formula & space group & system & method & remark & result \\
\hline
orthorhombic MgLa$_2$Co$_2$ & Immm & (010) surface plane, slab thickness = 11.4 Å & r²SCAN+rVV10 & - & surface formation energy 1.05 J m⁻² \\
monoclinic NiCu$_5$ & C2/m & - & r2SCAN meta-GGA & - & cell length a 8.341 Å; lattice constant b 2.523 Å; lattice constant c 7.095 Å; density ρ 9.249 g/cc; mean NN distance 2.500 Å; angle β between the conventional lattice vectors a and c 115.1 ° \\
orthorhombic Sr$_3$SiCl$_2$ & Immm & (010) surface plane, slab thickness = 13.2 Å & HISS & - & valence band maximum below the vacuum level 1.98 eV \\
Ba2CaIn2Sb4 & C2/m & (010) surface, 10.2 Å film & rev-vdW-DF2 & doubtful: it includes the strain energy of another functional's geometry & surface formation energy 0.62 J m⁻² \\
RbRuF6 & - & (11-20) film, about 8 Å thick, with Cl for the outermost F & r2SCAN meta-GGA & - & valence band maximum below the vacuum level 7.84 eV \\
hexagonal Y$_5$Ge$_3$ & P6$_3$/mcm & germanium-site tin (Sn$_\text{Ge}$), 1-in-12 replacement & DFT (PBEsol) & - & substitutional energy 0.29 eV \\
tetragonal Zr$_4$CoNi & I422 & neutral cobalt-on-nickel antisite defect (Co$_\text{Ni}$), supercell size: 24 atoms, reference: pure elements & N12 & doubtful: it includes the strain energy of another functional's geometry & E$_f$ 0.11 eV \\
KNaZnO2 & C2/c & - & r2SCAN meta-GGA & - & heat of formation -1.52 eV atom⁻¹ \\